## CH$_{3}$(ads) on Mo(110) precovered with cyclopentadienyl (Cp) groups at 2.3 per nm², simulation cell of 1.75 nm² in the surface plane
rev-vdW-DF2 results
shortest bond from adsorbate C to surface Mo: 2.30 Å
longest C-H bond length within the adsorbate: 1.13 Å